First-principles data

| formula | symmetry | case | method | theoretical smallest valence-to-conduction band gap at the same k-point [eV] | measured |
|---|---|---|---|---|---|
| CsCl-type CsBr | Pm-3m | +2.4% biaxial strain in the (110) plane, other dimensions held | GW (G0W0 from PBE) | 6.733 | unstrained CsBr (Pm-3m): band gap = 7.3 eV |